Calculated properties

* BiSbI6 (space group R-3): AM05 (remark: doubtful: it includes the strain energy of another functional's geometry) mixing enthalpy with respect to R3̄ BiI₃ and R3̄ SbI₃ 0.423 meV/atom